Q: What does r²SCAN give for NbSeS [Pm]?
A: The magnetic moment is 0.00 μB/atom.

Task: estimate the Boltzmann equation in r2SCAN result for spinel MgRh₂O₄ (temperature: 300).
Answer: mean lattice thermal conductivity in r2SCAN at 300 K 55.2 W/(m K), lattice thermal conductivity in its worst direction at 300 K by the Boltzmann equation in r2SCAN 55.21 W/(m K), ratio of the best direction's lattice thermal conductivity to the worst's at 300 K by the Boltzmann equation in r2SCAN 1.00, mean width of the phonons, as a share of their frequency, at 300 K by the Boltzmann equation in r2SCAN 0.5 % and share of the lattice thermal conductivity that is tunnelling between modes at 300 K by the Boltzmann equation in r2SCAN 1 %

Q: What does r2SCAN+rVV10 give for Ba₂CaO₂I₂ [No. 139]?
A: The formation energy is -2.66 eV/atom.

Q: What does r2SCAN+rVV10, harmonic give for SbPI₆ [No. 146]?
A: The lowest optical phonon at Γ (negative if imaginary) by r2SCAN is 37 cm⁻¹, the highest phonon at Γ without the LO shift by r2SCAN is 255 cm⁻¹, the lowest phonon among the waves that double the cell (negative if imaginary) by r2SCAN is 18 cm⁻¹, the most imaginary phonon (negative, or 0 if there is none) by r2SCAN is 0 cm⁻¹, the top of the phonon spectrum by r2SCAN is 280 cm⁻¹ and the mean phonon frequency by r2SCAN is 94 cm⁻¹.

Q: What does r2SCAN, from the optical spectrum give for LiSn₂ [No. 141]?
A: The plasma energy of the free electrons is 6.13 eV.

Task: estimate the r2SCAN+rVV10 result for Mg2Ti3CuBi3 [P63/mcm].
Answer: magnetic moment 0.00 μB/atom

Task: estimate the r2SCAN+rVV10 result for BaMgHg₂ [No. 123].
Answer: density 8.78 g/cm³, energy above competing phases 82 meV/atom, cohesive energy 1.78 eV/atom and states at Fermi level 0.56 per eV per atom

Q: What does r²SCAN give for KZn(CO3)F [P-6]?
A: The electronic permittivity is 2.47, the lowest optical vibration at Γ is 138 cm⁻¹, the highest vibration at Γ, with the longitudinal shift is 1552 cm⁻¹ and the mean frequency of the polar vibrations is 183 cm⁻¹.